[EAM (force field)] AgCu8 (space group I4/mmm), biaxially strained by +2.4% in the (001) plane: total energy per atom referenced to zero strain = 4.411 meV per atom, half-trace of the in-plane stress tensor (compression negative) = 2.237 GPa
[r2SCAN+D3(BJ)-ATM] MoSiGe (space group P3212), +0.75% biaxial strain in the (0001) plane: total energy per atom referenced to zero strain = 1.857 meV per atom, half-trace of the in-plane stress tensor (compression negative) = 2.788 GPa
[PBEsol] CuAgB2S2Se2 (space group C2), +1.6% biaxial strain in (010), no Poisson relaxation: total energy per atom referenced to zero strain = 5.658 meV per atom, half-trace of the in-plane stress tensor (compression negative) = 3.391 GPa
[HSE06] Mg4CuGa (space group I422), biaxially strained by -3% in the (100) plane (remark: doubtful): total energy per atom referenced to zero strain = 2.236 meV per atom
[r²SCAN] AlN (space group P42/mnm), +1.5% uniaxial strain along [110]: total energy per atom referenced to zero strain = 2.273 meV per atom, σ (uniaxial, tension positive) = 4.730 GPa
[PBEsol] PbCd3S4 (space group Cm), +3% biaxial strain in the (100) plane, other dimensions held: total energy per atom referenced to zero strain = 13.39 meV per atom, half-trace of the in-plane stress tensor (compression negative) = 2.635 GPa
[r²SCAN] Ga3Al2BAs6 (space group P3m1), biaxially strained by +1.6% in the (0001) plane: total energy per atom referenced to zero strain = 5.836 meV per atom, half-trace of the in-plane stress tensor (compression negative) = 2.668 GPa
[SG4] Pb2MgSnSe4 (space group P2/m), uniaxially strained by +2.25% along [010]: total energy per atom referenced to zero strain = 2.296 meV per atom, σ (uniaxial, tension positive) = 1.293 GPa
[r²SCAN] ordered Sc0.5In0.25Ga0.25N (space group P2/m), biaxially strained by +2.4% in the (001) plane: total energy per atom referenced to zero strain = 18.00 meV per atom, half-trace of the in-plane stress tensor (compression negative) = 10.49 GPa
[MACE-MPA-0+D3(BJ) (machine-learned potential)] ordered ZnS0.5Se0.5 (space group R3m), biaxially strained by -1% in the (0001) plane: total energy per atom referenced to zero strain = 1.909 meV per atom, half-trace of the in-plane stress tensor (compression negative) = -1.470 GPa
[r²SCAN] Nb2MoO8 (space group P1), biaxially strained by +0.8% in the (001) plane: total energy per atom referenced to zero strain = 1.116 meV per atom, half-trace of the in-plane stress tensor (compression negative) = 1.554 GPa
[MEAM (force field)] Ti3Pd5 (space group P4/mmm), biaxially strained by +3% in the (001) plane: total energy per atom referenced to zero strain = 13.50 meV per atom, half-trace of the in-plane stress tensor (compression negative) = 4.817 GPa
[r2SCAN+D3(BJ)] Sn3GeS2Se6 (space group P3m1), +1.6% biaxial strain in the (0001) plane: total energy per atom referenced to zero strain = 5.385 meV per atom, half-trace of the in-plane stress tensor (compression negative) = 2.135 GPa
[LDA] tetradymite-type Bi2Te2Se (space group R-3m), uniaxially strained by +1.5% along [1-100]: total energy per atom referenced to zero strain = 1.260 meV per atom, σ (uniaxial, tension positive) = 0.870 GPa
[PBEsol] Pb3SeTe2 (space group Immm), biaxially strained by +2% in the (001) plane: total energy per atom referenced to zero strain = 6.850 meV per atom, half-trace of the in-plane stress tensor (compression negative) = 1.674 GPa
[PBEsol] AlB2-type YSi2, uniaxially strained by +1.2% along [1-100] (remark: doubtful): total energy per atom referenced to zero strain = -1.577 meV per atom
[r²SCAN] zinc-blende InP (space group F-43m), -2.25% biaxial strain in the (110) plane: total energy per atom referenced to zero strain = 11.26 meV per atom, half-trace of the in-plane stress tensor (compression negative) = -3.124 GPa
[MACE-MPA-0 (machine-learned potential)] ordered Sr0.5Ca0.5RuSi0.25Ge0.75 (space group I4mm), biaxially strained by +0.8% in the (001) plane: total energy per atom referenced to zero strain = 1.275 meV per atom, half-trace of the in-plane stress tensor (compression negative) = 1.155 GPa
[r2SCAN+rVV10] wurtzite MgSe (space group P63mc), -4.5% biaxial strain in the (10-10) plane: total energy per atom referenced to zero strain = 23.53 meV per atom, half-trace of the in-plane stress tensor (compression negative) = -3.116 GPa
[vdW-DF-C09] 2H-BaNiO3 (space group P63/mmc), biaxially strained by +0.75% in the (10-10) plane: total energy per atom referenced to zero strain = 1.103 meV per atom, half-trace of the in-plane stress tensor (compression negative) = 1.804 GPa
[PET-MAD-S 1.6 (machine-learned potential)] 4H-SiC (space group P63mc), +0.5% biaxial strain in the (10-10) plane: total energy per atom referenced to zero strain = 0.746 meV per atom, half-trace of the in-plane stress tensor (compression negative) = 2.392 GPa
[PBEsol] AgCuIn2Se4 (space group I-4), +3% shear strain between [001] and [100]: total energy per atom referenced to zero strain = 1.779 meV per atom, stress in shear = 0.752 GPa
[PBEsol] Cs2LiTlCl6 (space group Fm-3m), biaxially strained by +0.5% in the (001) plane: total energy per atom referenced to zero strain = 0.161 meV per atom, half-trace of the in-plane stress tensor (compression negative) = 0.184 GPa
[SevenNet-0 (machine-learned potential)] Y3Ru2Ni (space group P4/mmm), biaxially strained by +2% in the (110) plane: total energy per atom referenced to zero strain = 4.597 meV per atom, half-trace of the in-plane stress tensor (compression negative) = 1.828 GPa
[r2SCAN+D4] 3R-InSe, -3% biaxial strain in (0001), no Poisson relaxation: total energy per atom referenced to zero strain = 17.05 meV per atom, half-trace of the in-plane stress tensor (compression negative) = -3.187 GPa
[MS0] CuAuSn (space group I4/mmm), uniaxially strained by +4.5% along [110] (remark: doubtful): total energy per atom referenced to zero strain = 8.135 meV per atom
[Stillinger-Weber (force field)] Cd2HgS2Te (space group Imm2), biaxially strained by +3% in the (010) plane: total energy per atom referenced to zero strain = 14.47 meV per atom, half-trace of the in-plane stress tensor (compression negative) = 2.742 GPa
[PBEsol] ordered Ga0.25Al0.75P0.5Sb0.5 (space group P-4m2), uniaxially strained by -1% along [001]: total energy per atom referenced to zero strain = 0.455 meV per atom, σ (uniaxial, tension positive) = -0.591 GPa
[PBEsol] 4H-ZnS (space group P63mc), shear strain of +2.25% between the [1-100] and [11-20] directions: total energy per atom referenced to zero strain = 1.023 meV per atom, stress in shear = 0.758 GPa
[PBEsol] ordered LiCl0.75Br0.25 (space group Pm-3m), biaxially strained by +1.2% in the (001) plane: total energy per atom referenced to zero strain = 0.971 meV per atom, half-trace of the in-plane stress tensor (compression negative) = 0.732 GPa
[revTPSS] Cd4SSe3 (space group Pm), +1.6% biaxial strain in the (001) plane, other dimensions held: total energy per atom referenced to zero strain = 4.185 meV per atom, half-trace of the in-plane stress tensor (compression negative) = 1.633 GPa
[r²SCAN] Al2SnSe (space group I-42d), biaxially strained by +1% in the (110) plane: total energy per atom referenced to zero strain = 1.845 meV per atom, half-trace of the in-plane stress tensor (compression negative) = 1.085 GPa